HSE gives Li3In2GaTe6 (I-42d) a computed VBM–CBM gap of 2.36 eV.